Simulation summary

Compound, System, Functional, Remark, Relative energy with respect to the wurtzite phase [meV per formula unit]
zinc blende GaN co-doped with 12.5% Zn and 12.5% Zr on the cation sites, "fully relaxed, single Ga36Zn6Zr6N48 SQS", r²SCAN, not checked against measurements, 5.7
Er-substituted GaN in the rocksalt structure (Er cation-site fraction 16.7%), "fully relaxed, single Ga40Er8N48 SQS", HSE06 on r2SCAN+rVV10 geometries, the same calculation in r2SCAN+rVV10 missed its lab check, 692.2